Computed values

| compound | system | method | remark | decadic logarithm of the rate per available site in 1/s, from the gas phase over the barrier, at 1 Torr and 100 °C | decadic logarithm of the rate per available site in 1/s, from the gas phase over the barrier, at 1 Torr and 200 °C | decadic logarithm of the rate per available site in 1/s, from the gas phase over the barrier, at 1 Torr and 300 °C | decadic logarithm of the rate per available site in 1/s, from the gas phase over the barrier, at 1 Torr and 400 °C | log10(k/s⁻¹) from the adsorbed state at 100 °C | log10(k/s⁻¹) from the adsorbed state at 200 °C |
|---|---|---|---|---|---|---|---|---|---|
| α-cristobalite SiO2(101) terminated by 4.9 non-geminal single silanol groups per nm² | reaction O-Cu(hfac)* + H2 → O-CuH* + Hhfac (co-reactant's ligand exchange; following O-H* + Cu(hfac)2 → O-Cu(hfac)* + Hhfac; the grafted Cu is bonded to one O of the surface), A = 1.63 nm² per surface cell | transition-state theory on ωB97M-V//r2SCAN+rVV10 | r2SCAN+rVV10 missed its lab check on barriers; the products lie above the transition state | -10.9 | -7.8 | -5.8 | -4.3 | -6.2 | -2.5 |